(11-20) PbBaH6 surface (R-3m), 10.9 Å film | WC (remark: doubtful: it includes the strain energy of another functional's geometry) | E_surf: 0.28 J/m^2